Simulation summary

## Ga5Hf (space group Cmmm)
PET-MAD-S 1.6 (machine-learned potential) results
heat of formation: -0.2 eV per atom

## Ba2H2Br3Cl (space group Pm)
r²SCAN results
average distance from Br to the nearest atom: 3.143 Å
average distance from Cl to the nearest atom: 2.845 Å

## CaSb2S3O (space group Cm)
PBEsol results
CBM effective mass: 0.46 m₀

## GaNaSi (space group P4/nmm)
MS2 results
remark: doubtful
D(E) averaged from about 0.2 eV below to about 0.2 eV above EF: 0.112 states/eV per atom

## Hg2Te2Se3S (space group Cm), +0.75% biaxial strain in the (001) plane
CAM-B3LYP+SOC results
calculated minimum direct band gap: 3.589 eV

## KY2F7 (space group Cmmm)
mBEEF results
heat of formation: -4.2 eV per atom

## Pd3Mo (space group R-3m), under +4.5% shear between [1-100] and [11-20]
LDA results
D(E) averaged from about 0.2 eV below to about 0.2 eV above EF: 0.971 states/eV per atom
average electron speed at the Fermi level: 4.087 10⁵ m/s
elastic strain energy: 4.868 meV/atom
τ: 2.408 GPa

## Pb2CdSnTe4 (space group R3m), +1% uniaxial strain along [0001]
HISS results
calculated minimum direct band gap: 1.280 eV
elastic strain energy: 0.215 meV/atom
uniaxial stress (tension positive): 0.227 GPa

## AlAgZr (space group I4mm)
HISS results
V/N: 18 Å³/atom

## IrRbSe2 (space group R-3m)
r²SCAN results
heat of formation: -0.7 eV per atom

## PbAg2SeTe2 (space group Cmc21), at the lattice parameters of Ag2SnSeTe2
BEEF-vdW results
D(E) averaged from about 0.4 eV below to about 0.4 eV above EF: 0.518 states/eV per atom

## PbSiO4 (space group P2221)
HSE12 results
calculated bandgap energy: 3.5 eV